| crystal | symmetry | theory | remark | ΔE_f [eV per atom] |
|---|---|---|---|---|
| Pd4CuAgSn8 | #12 | DFT (r2SCAN) | doubtful: it includes the strain energy of another functional's geometry | -0.26 |